DFT results

At the hybrid DFT (HSE06) level, HgAtF [P-1] shows a calculated minimum direct band gap of 1.37 eV, a bandgap calculated with spin–orbit coupling (SOC) of 0.63 eV and a calculated SOC-corrected minimum direct gap of 0.74 eV. According to DFT (r2SCAN), BaS3Ta [P63/mmc, no. 194] has an average Bader charge of Ba of 1.57 e, an average Bader charge of Ta of 1.93 e and an average Bader charge of S of -1.17 e. According to DFT (r2SCAN), Cs3Na2ScF9 [P-3m1] has an average volume per atom of 17.4 Å³/atom. At the r2SCAN+rVV10 level, K3Sc2CrSe6 [C2/m] shows a saturation magnetic polarisation J_s of 0.12 T. According to DFT (r2SCAN), MgSSc3 [Pm-3m, no. 221] has an absorptive part of the interband relative permittivity at 0.5 eV of 22, an absorptive part of the interband relative permittivity at 0.75 eV of 23, an absorptive part of the interband relative permittivity at 1 eV of 25, an absorptive part of the interband relative permittivity at 1.25 eV of 20, an absorptive part of the interband relative permittivity at 1.5 eV of 19 and an absorptive part of the interband relative permittivity at 2 eV of 18. According to r2SCAN+U, K4Na2Fe(HF2)3F6 [P2] has an energy above the convex hull of 21 meV per atom and a D_calc of 2.81 g cm⁻³. According to r2SCAN+rVV10, (H5O2)2(SeO4) [P-421c] has a formation enthalpy of -0.98 eV per atom. According to DFT (r2SCAN), the 121Sb Mössbauer spectrum of Fe3Sb4O6F6 [R3m] has a mean IS (vs. InSb) of -4.30 mm/s. At the GW (G0W0@HSE06) level, Ga4HgSb4Se [R3m, no. 160] shows a calculated energy gap of 0.62 eV. According to r2SCAN+rVV10, BiHo3K4Te8 [R-3m, no. 166] has an effective mass of electrons of 0.65 mₑ. At the r2SCAN+U level, Cr3O9Y [P1, no. 1] shows an energy above the convex hull of 114 meV per atom and a D_calc of 3.77 g cm⁻³. According to DFT (r2SCAN), Cu2LaSi2Y [P-3m1, no. 164] has a NN Cu–Si separation of 2.40 Å, a NN Y–Cu separation of 3.02 Å and a NN La–Si separation of 3.20 Å. According to r2SCAN+rVV10, Po4UY [Imm2, no. 44] has a density of states at the Fermi level with spin-orbit coupling of 0.60 per eV per atom. At the DFT (r2SCAN) level, CsMo2O8Pm [P-3m1, no. 164] shows a density of states effective mass for electrons of 2.5 mₑ, a 300 K effective density of conduction-band states N_C of 9.9e+19 cm^-3, an energy separation between the two lowest conduction bands of 0.00 eV, a m_h of 5.2 mₑ, a m_dh* of 12 mₑ and an effective valence band density of states (300 K) of 1.1e+21 cm^-3. At the DFT (r2SCAN) level, In4La3Zn2 [C2/m, no. 12] shows a NN Zn–In separation of 2.70 Å, a NN La–Zn separation of 3.27 Å and a NN La–In separation of 3.37 Å. According to DFT (r2SCAN), Ca8Cu3In4N5 [Immm, no. 71] has a density of states at the Fermi energy of 0.12 per eV per atom.